Computed values

1. the reaction Co(acac)2(g) + CH3CH2OH(g) → Co(s) + CH3CHO(g) + 4 C2H4(g) + 2 CO2(g), acac: acetylacetonate: r2SCAN+rVV10//rev-vdW-DF2 (remark: this method missed its lab check, putting depositions too far uphill) electronic reaction energy 3.77 eV, reaction free energy with each gas at 1 bar (200 °C) -0.40 eV, reaction free energy with each gas at 1 bar (300 °C) -1.17 eV, reaction free energy with each gas at 1 bar (400 °C) -1.94 eV
2. reaction Co(iPr-amd)2(g) + SiH3N(CH3)2(g) → CoSi(s) + CH3NCH2(g) + 4 CH3CCH(g) + 2 CH3CN(g) + 8 H2(g) + N2(g), iPr-amd: N,N'-diisopropylacetamidinate: r2SCAN+rVV10//rev-vdW-DF2 (remark: this method missed its lab check, putting depositions too far uphill) electronic reaction energy 14.75 eV, reaction free energy with each gas at 1 bar (200 °C) 2.78 eV, reaction free energy with each gas at 1 bar (300 °C) 0.74 eV, reaction free energy with each gas at 1 bar (400 °C) -1.32 eV
3. gas–solid reaction Nb(CH$_3$O)$_5$(g) + 2 SiCl$_4$(g) + 3/2 H$_2$(g) -> NbSi$_2$(s) + 5 HCHO(g) + 8 HCl(g): optB88-vdW//rev-vdW-DF2 (remark: this method missed its lab check, putting depositions too far uphill) electronic reaction energy 14.19 eV, reaction free energy with each gas at 1 bar (200 °C) 7.43 eV, reaction free energy with each gas at 1 bar (300 °C) 6.23 eV, reaction free energy with each gas at 1 bar (400 °C) 5.03 eV
4. reaction 23 Mo2N(s) + Mo(C6H6)2(g) → 12 Mo2C(s) + 23 MoN(s) + 6 H2(g): optB88-vdW//rev-vdW-DF2 (remark: this method missed its lab check, putting depositions too far uphill) electronic reaction energy -8.41 eV, reaction free energy with each gas at 1 bar (200 °C) -11.26 eV, reaction free energy with each gas at 1 bar (300 °C) -11.56 eV, reaction free energy with each gas at 1 bar (400 °C) -11.85 eV